Simulation summary

hydroxylated m-HfO2(-111) slab with 2.3 singly coordinated and 2.3 bridge-bonded OH groups per nm² of surface, surface O atom (bonded to Hf, and to Hf of the adsorbate; accepting an H bond from O; 0.1 Å above the adsorbate-free surface's top heavy atom) beside reacted Hf(NMe2)4 (split into C6H18HfN3 (on Hf and O) and C2H7N (with H from the slab, with no bond to the surface)), adsorption density 0.76 nm⁻² / r²SCAN+rVV10 (remark: other products may be lower) / oxygen–hafnium bond length: 2.08 Å / bond length between surface O and adsorbate Hf: 1.92 Å / H-bond distance as acceptor, measured to the H on the donor O: 1.89 Å
α-cristobalite SiO2 (101) with silanol number αOH = 4.9 nm⁻² (single silanols), O atom (in C6H20HfN3O3Sn; bonded to Hf and Sn; accepting an H bond from O) of the adsorbed product of the step Sn-O-H* + Hf(NMe2)4 → Sn-O-Hf(NMe2)3* + HNMe2 (earlier: SnCl4 binds at O-H and loses Cl as HCl, then H2O replaces the grafted group's Cl with OH, releasing HCl (three times)), adsorption density 0.61 nm⁻² / r²SCAN+rVV10 (remark: the product may have lower forms) / oxygen–hafnium bond length: 1.95 Å / oxygen–tin bond length: 2.09 Å / H-bond distance as acceptor, measured to the H on the donor O: 1.53 Å / height relative to the topmost heavy atom of the surface before adsorption: 1.0 Å